Calculated properties

r²SCAN predicts that CsFe2N2 [I4/mmm] has a total magnetic moment per atom of 0.00 μ_B/atom.

r²SCAN predicts that BaPa2O6 [P4/mmm] has a total magnetic moment per atom of 0.00 μ_B/atom.

r²SCAN predicts that CsAsTeO6 [Imma] has a total magnetic moment per atom of 0.00 μ_B/atom.

r²SCAN gives Ni3In2 [P6_3/mmc] a total magnetic moment per atom of 0.00 μ_B/atom.

r2SCAN+rVV10 gives Cs4CaCdSe4 [I222] a total magnetic moment per atom of 0.00 μ_B/atom.

r2SCANh gives Na2Mo3Te3O16 [C2] a total magnetic moment per atom of 0.00 μ_B/atom.

r²SCAN predicts that Y4Ir7Ge6 [Im-3m] has a total magnetic moment per atom of 0.00 μ_B/atom.

r²SCAN predicts that Ru2TeSe3 [R-3] has a total magnetic moment per atom of 0.00 μ_B/atom.

optB86b-vdW gives ZrBr3 [C2/m] a total magnetic moment per atom of 0.00 μ_B/atom.

r2SCANh predicts that Ra2GaNbO6 [Fm-3m] has a total magnetic moment per atom of 0.00 μ_B/atom.

GGA-PBE gives Li2Nd2CS2 [R-3m] (remark: 4f moments left out) a total magnetic moment per atom of 0.00 μ_B/atom.

r²SCAN predicts that CaMnO3 [I4/mcm] has a total magnetic moment per atom of 0.00 μ_B/atom.